Calculated properties

## CoNi2Si6 [P-3m1]
SCAN results
cell volume per atom: 12.6 Å3/atom

## AlCuNiRh [F4̄3m, #216]
PBE results
enthalpy of formation: -0.35 eV/atom

## WC-type vanadium nitride [P6̄m2, #187]
PW91+SOC results
remark: doubtful
average DOS within approximately ±0.2 eV of the Fermi level: 0.157 states/eV per atom

## NiPtTe₂ [R3m, #160], -0.8% biaxial strain in the (0001) plane
PBEsol results
a-axis lattice constant: 3.838 Å
cell parameter along the c axis: 19.38 Å
volumetric mass density: 10.26 g/cm³
nearest-neighbor distance averaged over all atoms: 2.521 Å
shortest Pt–X distance (X in the first shell): 2.570 Å
d_max from Pt to its first coordination shell: 2.595 Å